SnSi₂ (C2/m)
functional: GGA-PBE
lattice constant a: 13.63 Å
cell length b: 4.132 Å
c lattice constant: 5.881 Å
density ρ: 3.872 g/cm3
mean distance to the closest neighbouring atom: 2.444 Å
conventional unit cell angle β: 115.1 °

(110)-oriented elemental silicon-I surface, H-passivated thin film, t = 15.4 Å
functional: HSE06@PBE
computed minimum direct energy gap: 1.483 eV
experiment: bulk Si (Fd-3m): smallest direct gap 3.4 eV (300 K)